Calculated properties

Within transition-state theory on HSE06-D3(BJ)//r2SCAN+rVV10, the etch step (*CH2)(*O)2SiF + H2O(g) → (*O)2SiF(OH) + *CH3 (H2O breaking the Si-C back bond; CH2 in place of one of the site's O neighbours) on α-cristobalite SiO2(101) with 4.9 single Si-OH groups per nm² (1.63 nm² cell) (remark: r2SCAN+rVV10 missed its lab check on barriers) is found to have a log10 of the rate of crossing the barrier in s⁻¹ (from the gas at 1 Torr, per free site, 25 °C) of -30.7, a log10 of the rate of crossing the barrier in s⁻¹ (from the gas at 1 Torr, per free site, 250 °C) of -16.7, a log10 of the rate of crossing the barrier in s⁻¹ (from the gas at 1 Torr, per free site, 600 °C) of -9.2, a log10 of the rate constant of crossing the barrier in s⁻¹ (from the adsorbed state, 25 °C) of -28.7, a log10 of the rate constant of crossing the barrier in s⁻¹ (from the adsorbed state, 250 °C) of -11.1 and a log10 of the rate constant of crossing the barrier in s⁻¹ (from the adsorbed state, 600 °C) of -1.8.

The reaction Si-H* + WF6 → Si-WF5* + HF (ligand exchange on a hydrogen-ended surface) on hydrogen-terminated (100) surface of Si0.5Ge0.5 (2×1 reconstruction, one H per dimer atom) (1.22 nm² cell) was studied in transition-state theory on r2SCAN+rVV10 (remark: not checked against measurements; a higher saddle may lie on the way; one random arrangement of the alloy), where its log10 of the rate of crossing the barrier in s⁻¹ (from the gas at 1 Torr, per free site, 100 °C) equals -17.4, its log10 of the rate of crossing the barrier in s⁻¹ (from the gas at 1 Torr, per free site, 200 °C) equals -13.4, its log10 of the rate of crossing the barrier in s⁻¹ (from the gas at 1 Torr, per free site, 300 °C) equals -10.7, its log10 of the rate of crossing the barrier in s⁻¹ (from the gas at 1 Torr, per free site, 400 °C) equals -8.8, its log10 of the rate constant of crossing the barrier in s⁻¹ (from the adsorbed state, 100 °C) equals -10.7 and its log10 of the rate constant of crossing the barrier in s⁻¹ (from the adsorbed state, 200 °C) equals -5.9.